| Formula | Space group | Theory | Elastic constant (C11) [GPa] | Elastic constant (C12) [GPa] | Elastic constant (C13) [GPa] | Elastic constant (C33) [GPa] | Elastic constant (C44) [GPa] | Elastic constant (C66) [GPa] |
|---|---|---|---|---|---|---|---|---|
| defect chalcopyrite HgGa₂S₄ | I4̄, no. 82 | r²SCAN | 62.1 | 29.6 | 36.6 | 62.7 | 33.2 | 31.2 |